[r2SCAN+rVV10] nickel telluride (NiTe) in P4/nmm, No. 129: density = 7.45 g/cc, energy above the convex hull of competing phases = 39 meV atom⁻¹, cohesive energy = 3.88 eV per atom, N(EF) = 0.57 per eV per atom; vs measured: NiTe (NiAs type, P63/mmc): density 8.37 g/cm³ (X-ray density, X-ray powder diffraction); NiTe (P63/mmc): cohesive energy 660 kJ/mol (heats of formation)
[r2SCAN+rVV10] ZrTiSe4 in P2/m: density = 5.28 g/cc, cohesive energy = 5.03 eV per atom, N(EF) = 0.026 per eV per atom